DFT results

Q: What does DFT (PBEsol) give for the band of the wag of SiH2 bonded to two Si (mixed with the bend of SiH bonded to Cl and two Si; one mode per cell) at the reacting site before the step Cl* + H* → HCl(g) (with both atoms from the first of two neighbouring top atoms that aren't dimerised (SiH-Cl and SiH-H); each site atom also has an outer H) on otherwise H-terminated Si(001)-2×1 (cell covering 2.4 square nanometres) (remark: not checked against measurements; rough, from few k-points)?
A: The I$_{IR}$ per cell (in-plane, x + y) is 1300 km/mol.